DFT results

glassy GeSeS (atomic ratio Ge:Se:S = 25:8:67) was studied in r2SCAN with HSE06's shift (remark: a learned potential made the glass), where its refractive index at 1550 nm equals 2.067. Within r2SCAN with HSE06's shift, glassy GeSbTeS (atomic ratio Ge:Sb:Te:S = 20:12:46:22) (remark: a learned potential made the glass) is found to have a refractive index at 1550 nm of 3.616. amorphous Ge22Sb22Ga7Te49 was studied in r2SCAN with HSE06's shift (remark: a learned potential made the glass), where its refractive index at 1550 nm equals 4.751. Within r2SCAN with HSE06's shift, glassy GeSiSbSe (atomic ratio Ge:Si:Sb:Se = 15:24:10:51) (remark: a learned potential made the glass) is found to have a refractive index at 1550 nm of 2.796. amorphous Si18Se82 was studied in r2SCAN with HSE06's shift (remark: a learned potential made the glass), where its refractive index at 1550 nm equals 2.333. glassy AgAsSe (atomic ratio Ag:As:Se = 5:43:52) was studied in r2SCAN with HSE06's shift (remark: a learned potential made the glass), where its refractive index at 1550 nm equals 3.114. Within r2SCAN with HSE06's shift, glassy AsTeSe (atomic ratio As:Te:Se = 35:24:41) (remark: a learned potential made the glass) is found to have a refractive index at 1550 nm of 3.394. glassy SiTe (atomic ratio Si:Te = 34:66) was studied in r2SCAN with HSE06's shift (remark: a learned potential made the glass), where its refractive index at 1550 nm equals 2.931. Within r2SCAN with HSE06's shift, glassy SbSe (atomic ratio Sb:Se = 45:55) (remark: a learned potential made the glass) is found to have a refractive index at 1550 nm of 3.527. glassy GeAsSbTe (atomic ratio Ge:As:Sb:Te = 17:23:19:41) was studied in r2SCAN with HSE06's shift (remark: a learned potential made the glass), where its refractive index at 1550 nm equals 4.894. glassy SbS (atomic ratio Sb:S = 45:55) was studied in r2SCAN with HSE06's shift (remark: a learned potential made the glass), where its refractive index at 1550 nm equals 3.033. Within r2SCAN with HSE06's shift, glassy GeTe (atomic ratio Ge:Te = 29:71) (remark: a learned potential made the glass) is found to have a refractive index at 1550 nm of 4.426. glassy GeTeSe (atomic ratio Ge:Te:Se = 48:12:40) was studied in r2SCAN with HSE06's shift (remark: a learned potential made the glass), where its refractive index at 1550 nm equals 3.879. glassy SbPTe (atomic ratio Sb:P:Te = 39:11:50) was studied in r2SCAN with HSE06's shift (remark: a learned potential made the glass), where its refractive index at 1550 nm equals 5.082. Within r2SCAN with HSE06's shift, glassy InSbTe (atomic ratio In:Sb:Te = 12:28:60) (remark: a learned potential made the glass) is found to have a refractive index at 1550 nm of 4.666. glassy AsSe (atomic ratio As:Se = 28:72) was studied in r2SCAN with HSE06's shift (remark: a learned potential made the glass), where its refractive index at 1550 nm equals 2.763. glassy GaSbTe (atomic ratio Ga:Sb:Te = 19:28:53) was studied in r2SCAN with HSE06's shift (remark: a learned potential made the glass), where its refractive index at 1550 nm equals 4.341. glassy SbTe (atomic ratio Sb:Te = 18:82) was studied in r2SCAN with HSE06's shift (remark: a learned potential made the glass), where its refractive index at 1550 nm equals 4.996. glassy SiSbSeS (atomic ratio Si:Sb:Se:S = 19:12:54:15) was studied in r2SCAN with HSE06's shift (remark: a learned potential made the glass), where its refractive index at 1550 nm equals 2.386. Within r2SCAN with HSE06's shift, glassy GeAsSbS (atomic ratio Ge:As:Sb:S = 7:8:12:73) (remark: a learned potential made the glass) is found to have a refractive index at 1550 nm of 2.377. Within r2SCAN with HSE06's shift, amorphous Ge18Sb12As8Se62 (remark: a learned potential made the glass) is found to have a refractive index at 1550 nm of 2.682. Within r2SCAN with HSE06's shift, glassy GeAsSeS (atomic ratio Ge:As:Se:S = 50:17:12:21) (remark: a learned potential made the glass) is found to have a refractive index at 1550 nm of 3.987. Within r2SCAN with HSE06's shift, amorphous Sb34As20Te46 (remark: a learned potential made the glass) is found to have a refractive index at 1550 nm of 5.026. glassy GeSbTeSe (atomic ratio Ge:Sb:Te:Se = 16:28:27:29) was studied in r2SCAN with HSE06's shift (remark: a learned potential made the glass), where its refractive index at 1550 nm equals 4.191.